Simulation summary

- laurite (RuS₂), at a pressure of 9 GPa: GLLB-SC calculated band gap 1.74 eV [measured: RuS2 (Pa-3) at ambient pressure: band gap = 1.3 eV]
- V₅Pb (space group Cmmm, #65): HSE12s (remark: without LO-TO splitting) highest zone-center phonon frequency 339 cm⁻¹
- NbHf₂SiC₄ (space group P3m1, #156), lattice parameters set to NbTi₂SiC₄ values: DFT (r2SCAN) (remark: without LO-TO splitting) highest zone-center phonon frequency 805 cm⁻¹
- TaB₂ (space group Pmmn, #59): DFT (r2SCAN) calculated band gap 0.00 eV [measured: TaB2 (phase not stated): band gap = 0 eV (metallic, no gap)]
- ZrSnSe₃Te (space group P3m1, #156), lattice parameters set to ZrTiSe₃Te values: DFT-LDA density of states within about 0.2 eV of the Fermi level 0.368 states/eV per atom
- Sn4SSe3 (space group R-3m): PET-OMat-S (machine-learned potential) formation energy -0.43 eV per atom
- Ag2ZnSiO4 (space group Pc), -1.5% biaxial strain in the (001) plane: DFT (r2SCAN) (remark: without LO-TO splitting) highest zone-center phonon frequency 938 cm⁻¹
- zinc-blende BeSe (space group F4̄3m, #216): DFT (r2SCAN) volume 17.2 Å³ per atom